Simulation summary

potassium uranate (K₂UO₄) [I4/mmm, tetragonal], (001) surface plane, 13.2 Å film by HSE12 -> ionization potential (IP) 5.14 eV
rubidium beryllium phosphide Rb₄BeP₂ [R3̄m, rhombohedral] by PET-MAD-S 1.6 (machine-learned potential) -> frequency of the lowest Γ-point optical mode (negative values denote imaginary frequencies) 42.32 1/cm
Pb₃S₂Te [C2/c, monoclinic] by DFT (PBEsol) -> transverse sound velocity vt of the polycrystalline aggregate 1.859 km/s, ΘD (elastic) 202.4 K
Ca2Mg6Y [P6/mmm], (11-20) surface, 13.6 Å film by optPBE-vdW -> WF 3.70 eV
Hf₂ZrS₃Se₃ [R3, rhombohedral], vanadium-on-Zr substitution, 1 in 4 by rVV10 -> total magnetization of the cell 1 Bohr magnetons, largest local spin magnetic moment μ_spin 1.072 Bohr magnetons
MoVS₂Se₂ [P6̄m2, hexagonal], Sb-on-Mo substitution (Sb_Mo), 1 in 4 by HSE06+D3(BJ) -> largest local spin magnetic moment μ_spin 1.394 Bohr magnetons
Ba₃LaRuZnO₈ [Amm2, orthorhombic] by DFT (PBEsol) -> ΔEf -2.34 eV per atom
Ca5ZnPb3 [P63/mcm], (11-20) surface, 9.4 Å film by HSE06 hybrid DFT -> WF 3.44 eV